First-principles data

Calculations on the (110) face of BaO3Pd (C2/m, #12) (9.7 Å film) with SOGGA (remark: doubtful: it includes the strain energy of another functional's geometry) yield a surface formation energy of 0.5 J/m^2.
With SevenNet-l3i5 (machine-learned potential), we obtain for Mn2NbZr (Fm-3m, #225) an average volume per atom of 16 Å^3/atom.